formula	case	functional	remark	result
amorphous SiO2 with 4.1 OH per nm²	band of the O-H stretch of OH bonded to Si (2 modes per cell) at the reacting site after the step O-H* + O-HfBr3* → (O)2HfBr2* + HBr (earlier: HfBr4 binds at O-H and loses Br as HBr), 1.5 nm² cell	PBEsol	not checked against measurements; one small patch, and a learned potential made the glass; the product may have lower forms	infrared band strength per cell for out-of-plane polarisation 38 km/mol
H-saturated Si(100)-2×1 (two H per dimer, one on each Si)	band of the symmetric C-H stretch of CH3 bonded to C (mixed with the antisymmetric C-H stretch of CH3 bonded to O; 2 modes per cell) at the reacting site after the step Si-H* + Hf(MeCp)2Me(OMe) → Si-Hf(MeCp)2(OMe)* + CH4, 1.2 nm² cell	PBEsol	not checked against measurements; the product may have lower forms	infrared band strength per cell for out-of-plane polarisation 21 km/mol
β-Si₃N₄(0001) with NH₂ and NH coverages of 6.0 and 6.0 nm⁻²	band of the antisymmetric N-H stretch of weakly hydrogen-bonded NH2 bonded to Hf and Si (one mode per cell) at the reacting site before the step N-HfCl3* + N2H4 → N-HfCl2(NHNH2)* + HCl (earlier: HfCl4 binds at N-H and loses Cl as HCl), 1.5 nm² cell	PBEsol	not checked against measurements; rough, from few k-points	integrated IR absorption intensity per cell, summed over both in-plane polarisations 140 km/mol
hydroxylated (0001) surface of α-Al₂O₃ at a bridging OH coverage of 15.3 nm⁻²	band of the symmetric Si-C stretch of CH3 bonded to Si (one mode per cell) at the reacting site after the step O-H* + SiMe2(NMe2)2 → O-SiMe2(NMe2)* + HNMe2, 1.4 nm² cell	PBEsol	not checked against measurements; the product may have lower forms	infrared band strength per cell for out-of-plane polarisation 0.1 km/mol
amorphous InGaZnO₄ with 6.9 OH/nm²	band of the Hf-O stretch of O bonded to Hf and two Zn (mixed with the symmetric Zn-O stretch of O bonded to Hf and two Zn; one mode per cell) at the reacting site after the step O-H* + O-HfCl3* → (O)2HfCl2* + HCl (earlier: HfCl4 binds at O-H and loses Cl as HCl), 1.2 nm² cell	PBEsol	not checked against measurements; one small patch, and a learned potential made the glass; the product may have lower forms	infrared band strength per cell for out-of-plane polarisation 45 km/mol
clean p(2×2)-reconstructed Ge(100) surface with asymmetric dimers	band of the rock of CH3 bonded to N (the 3rd highest in wavenumber of 4 such; one mode per cell) at the reacting site after the step SiMe3(NMe2) → SiMe3* + NMe2*, 1.3 nm² cell	r2SCAN+rVV10	not checked against measurements; the product may have lower forms	infrared band strength per cell for out-of-plane polarisation 0.0 km/mol